DFT results

[HSE06 on r²SCAN geometries] interstitial Co in amorphous Y2Si2O7, q = +3, E_F = E_g/2 above the VBM, average of the lowest-energy sites of all cells (remark: not checked against measurements; a learned potential made the glass): formation energy with μ_Co set to the energy of an isolated Co atom = -1.12 eV